Simulation summary

SrPbTiSnO6 (F-43m) was studied in HSEsol (remark: doubtful: it includes the strain energy of another functional's geometry), where its energy of mixing ΔE_mix (reference states: Pb2TiSnO6 and Sr2TiSnO6, both in space group Fm-3m) equals -0.863 meV atom⁻¹.